Q: What does AM05 give for HfZrO4 [P-4m2] (+2.4% biaxial strain in the (001) plane)?
A: The mean electron effective mass is 0.77 electron masses.

Task: estimate the mBJ result for Al3N2P [Cmc2_1].
Answer: mean electron effective mass 0.43 electron masses

Task: estimate the HSEsol result for InIrMgZr [F-43m].
Answer: mean electron effective mass 0.95 electron masses

Task: estimate the GGA-PBEsol result for ilmenite-type O3TiZn (remark: doubtful).
Answer: mean electron effective mass 3.25 electron masses

Q: What does GGA-PBEsol give for As6Ge3Mg4P2Si [P1]?
A: The mean electron effective mass is 0.14 electron masses.

Task: estimate the rVV10 result for C6H16B2Cl4N2 [P-1].
Answer: mean electron effective mass 1.03 electron masses

Q: What does GGA-PBEsol give for Cu2NaS4V [P-42m]?
A: The mean electron effective mass is 2.78 electron masses.

Task: estimate the rVV10 result for Cl8Ge3 [F-43c] (at 4 GPa).
Answer: mean electron effective mass 0.86 electron masses

Task: estimate the DFT-LDA result for C19H14F6N2 [P-1] (at 1.5 GPa) (remark: doubtful).
Answer: mean electron effective mass 7.89 electron masses

Task: estimate the r²SCAN result for Al5As5InSb [P3m1].
Answer: mean electron effective mass 0.18 electron masses

Task: estimate the GGA-PBEsol result for cotunnite (Cl2Pb) (remark: doubtful).
Answer: mean electron effective mass 0.59 electron masses

Q: What does r²SCAN+D3(BJ) give for AgC6F5 [Cmcm]?
A: The mean electron effective mass is 1.41 electron masses.